At the r2SCAN meta-GGA level, Zn3Rh in I4/mmm, tetragonal shows a mean Bader basin volume V_Bader of Rh of 17.4 Å^3 and a mean Bader basin volume V_Bader of Zn of 12.1 Å^3. According to r2SCAN meta-GGA, Ba2OF2 in P42/mcm, tetragonal has a mean Bader basin volume V_Bader of Ba of 28.2 Å^3, a mean Bader basin volume V_Bader of O of 17.3 Å^3 and a mean Bader basin volume V_Bader of F of 18.4 Å^3. At the r2SCAN meta-GGA level, Zr4Fe5Al in P4/mmm shows a mean Bader basin volume V_Bader of Zr of 14.6 Å^3, a mean Bader basin volume V_Bader of Fe of 18.0 Å^3 and a mean Bader basin volume V_Bader of Al of 8.5 Å^3. According to r2SCAN meta-GGA, Heusler InMnCu2 has a mean Bader basin volume V_Bader of Cu of 14.3 Å^3, a mean Bader basin volume V_Bader of Mn of 12.6 Å^3 and a mean Bader basin volume V_Bader of In of 17.4 Å^3. At the r2SCAN meta-GGA level, Nb6CrGa2 in P-62m shows a mean Bader basin volume V_Bader of Nb of 16.7 Å^3, a mean Bader basin volume V_Bader of Cr of 15.2 Å^3 and a mean Bader basin volume V_Bader of Ga of 18.0 Å^3. At the r2SCAN meta-GGA level, Ni2Fe3 in Immm, orthorhombic shows a mean Bader basin volume V_Bader of Fe of 11.1 Å^3 and a mean Bader basin volume V_Bader of Ni of 11.9 Å^3. At the r2SCAN meta-GGA level, RhMnNbTi in P4mm, tetragonal shows a mean Bader basin volume V_Bader of Ti of 10.2 Å^3, a mean Bader basin volume V_Bader of Nb of 15.9 Å^3, a mean Bader basin volume V_Bader of Mn of 16.0 Å^3 and a mean Bader basin volume V_Bader of Rh of 19.0 Å^3. At the r2SCAN+rVV10 level, AsSeI in P21/c, monoclinic shows a mean Bader basin volume V_Bader of As of 20.4 Å^3, a mean Bader basin volume V_Bader of Se of 28.9 Å^3 and a mean Bader basin volume V_Bader of I of 40.8 Å^3. At the r2SCAN meta-GGA level, RhInSr2O5 in Cmc21, orthorhombic shows a mean Bader basin volume V_Bader of Sr of 16.1 Å^3, a mean Bader basin volume V_Bader of In of 13.0 Å^3, a mean Bader basin volume V_Bader of Rh of 13.3 Å^3 and a mean Bader basin volume V_Bader of O of 13.4 Å^3. According to r2SCAN meta-GGA, Zr6RuN in P-1 has a mean Bader basin volume V_Bader of Zr of 18.8 Å^3, a mean Bader basin volume V_Bader of Ru of 30.2 Å^3 and a mean Bader basin volume V_Bader of N of 12.0 Å^3. According to r2SCAN+U, K2Cu(CO3)2 in Fdd2 has a mean Bader basin volume V_Bader of K of 19.7 Å^3, a mean Bader basin volume V_Bader of Cu of 12.3 Å^3, a mean Bader basin volume V_Bader of C of 3.0 Å^3 and a mean Bader basin volume V_Bader of O of 15.7 Å^3. At the r2SCAN+rVV10 level, NH4TcO4 in I41/a, tetragonal shows a mean Bader basin volume V_Bader of N of 14.2 Å^3, a mean Bader basin volume V_Bader of H of 2.5 Å^3, a mean Bader basin volume V_Bader of Tc of 10.6 Å^3 and a mean Bader basin volume V_Bader of O of 17.4 Å^3. At the r2SCAN meta-GGA level, RuSc2Ge2 in C2/m, monoclinic shows a mean Bader basin volume V_Bader of Sc of 11.9 Å^3, a mean Bader basin volume V_Bader of Ru of 21.7 Å^3 and a mean Bader basin volume V_Bader of Ge of 22.4 Å^3. At the r2SCAN+rVV10 level, Na2Cu(C5O5)2·6H2O in P-1, triclinic shows a mean Bader basin volume V_Bader of Na of 8.2 Å^3, a mean Bader basin volume V_Bader of Cu of 10.1 Å^3, a mean Bader basin volume V_Bader of H of 1.8 Å^3, a mean Bader basin volume V_Bader of C of 7.1 Å^3 and a mean Bader basin volume V_Bader of O of 17.2 Å^3. At the r2SCAN+rVV10 level, WTa4Se10 in Cm, monoclinic shows a mean Bader basin volume V_Bader of Ta of 13.7 Å^3, a mean Bader basin volume V_Bader of W of 15.2 Å^3 and a mean Bader basin volume V_Bader of Se of 25.8 Å^3. At the r2SCAN meta-GGA level, La4SrON4 in I4/m, tetragonal shows a mean Bader basin volume V_Bader of Sr of 17.7 Å^3, a mean Bader basin volume V_Bader of La of 20.0 Å^3, a mean Bader basin volume V_Bader of O of 16.2 Å^3 and a mean Bader basin volume V_Bader of N of 17.6 Å^3. At the r2SCAN+U level, Cu3BiO4 in Pm-3n, cubic shows a mean Bader basin volume V_Bader of Bi of 15.6 Å^3, a mean Bader basin volume V_Bader of Cu of 11.0 Å^3 and a mean Bader basin volume V_Bader of O of 11.1 Å^3. According to r2SCAN meta-GGA, CuPd6Ni2 in Fmmm, orthorhombic has a mean Bader basin volume V_Bader of Ni of 10.7 Å^3, a mean Bader basin volume V_Bader of Pd of 15.3 Å^3 and a mean Bader basin volume V_Bader of Cu of 10.7 Å^3. At the r2SCAN+rVV10 level, RbCu2BrCl2 in P21/m shows a mean Bader basin volume V_Bader of Rb of 27.4 Å^3, a mean Bader basin volume V_Bader of Cu of 13.2 Å^3, a mean Bader basin volume V_Bader of Br of 32.0 Å^3 and a mean Bader basin volume V_Bader of Cl of 29.4 Å^3. At the r2SCAN meta-GGA level, Ni2Y3Si2 in Immm, orthorhombic shows a mean Bader basin volume V_Bader of Y of 16.4 Å^3, a mean Bader basin volume V_Bader of Ni of 18.9 Å^3 and a mean Bader basin volume V_Bader of Si of 27.0 Å^3. At the r2SCAN+U level, WBiO2 in R-3m, rhombohedral shows a mean Bader basin volume V_Bader of Bi of 26.8 Å^3, a mean Bader basin volume V_Bader of W of 14.6 Å^3 and a mean Bader basin volume V_Bader of O of 12.2 Å^3. At the r2SCAN meta-GGA level, ZnAg2Cu in Imm2, orthorhombic shows a mean Bader basin volume V_Bader of Cu of 12.9 Å^3, a mean Bader basin volume V_Bader of Ag of 17.0 Å^3 and a mean Bader basin volume V_Bader of Zn of 12.7 Å^3. According to r2SCAN+rVV10, C7H6N2S2 in P21/c, monoclinic has a mean Bader basin volume V_Bader of C of 10.3 Å^3, a mean Bader basin volume V_Bader of H of 5.4 Å^3, a mean Bader basin volume V_Bader of N of 11.9 Å^3 and a mean Bader basin volume V_Bader of S of 27.8 Å^3. According to r2SCAN meta-GGA, Zn2Pd2ZrMg in P-3m1, trigonal has a mean Bader basin volume V_Bader of Mg of 5.8 Å^3, a mean Bader basin volume V_Bader of Zr of 15.2 Å^3, a mean Bader basin volume V_Bader of Pd of 23.3 Å^3 and a mean Bader basin volume V_Bader of Zn of 15.9 Å^3. According to r2SCAN meta-GGA, YbCdSn in P-62m has a mean Bader basin volume V_Bader of Yb of 18.8 Å^3, a mean Bader basin volume V_Bader of Cd of 24.5 Å^3 and a mean Bader basin volume V_Bader of Sn of 33.8 Å^3. At the r2SCAN+U level, 15R-BaMnO3 in R-3m shows a mean Bader basin volume V_Bader of Ba of 22.1 Å^3, a mean Bader basin volume V_Bader of Mn of 6.6 Å^3 and a mean Bader basin volume V_Bader of O of 12.5 Å^3. According to r2SCAN+U, TbVO3 in Pnma has a mean Bader basin volume V_Bader of Tb of 13.3 Å^3, a mean Bader basin volume V_Bader of V of 7.7 Å^3 and a mean Bader basin volume V_Bader of O of 11.9 Å^3. At the r2SCAN meta-GGA level, FeMn3N4 in I-42m, tetragonal shows a mean Bader basin volume V_Bader of Mn of 9.4 Å^3, a mean Bader basin volume V_Bader of Fe of 9.8 Å^3 and a mean Bader basin volume V_Bader of N of 12.5 Å^3. According to r2SCAN+rVV10, Bi3CuPr5 in P63/mcm, hexagonal has a mean Bader basin volume V_Bader of Pr of 24.3 Å^3, a mean Bader basin volume V_Bader of Cu of 23.5 Å^3 and a mean Bader basin volume V_Bader of Bi of 40.3 Å^3. According to r2SCAN meta-GGA, Ni5Ge3 in C2/c has a mean Bader basin volume V_Bader of Ni of 11.0 Å^3 and a mean Bader basin volume V_Bader of Ge of 13.9 Å^3. At the r2SCAN+rVV10 level, ZnTh2BaP4 in Cmcm, orthorhombic shows a mean Bader basin volume V_Bader of Ba of 27.5 Å^3, a mean Bader basin volume V_Bader of Th of 22.0 Å^3, a mean Bader basin volume V_Bader of Zn of 14.1 Å^3 and a mean Bader basin volume V_Bader of P of 30.5 Å^3. According to r2SCAN+rVV10, AcLiOI2 in P4/nmm, tetragonal has a mean Bader basin volume V_Bader of Li of 4.3 Å^3, a mean Bader basin volume V_Bader of Ac of 23.3 Å^3, a mean Bader basin volume V_Bader of O of 14.3 Å^3 and a mean Bader basin volume V_Bader of I of 48.3 Å^3.